Calculated properties

DFT (PBEsol) gives the band of the bend of OH bonded to Si (mixed with the Si-O stretch of OH bonded to Si; motion of the slab's own bonds; 2 modes per cell) at the reacting site before the step O-H* + SiMe3(OEt) → O-SiMe2(OEt)* + CH4 on (101)-oriented alpha-cristobalite SiO2 with 4.9 Q3 Si-OH surface sites per nm² (in-plane cell area of 1.6 nm²) (remark: not checked against measurements) an infrared intensity (per cell, field normal to the surface) of 17 km/mol.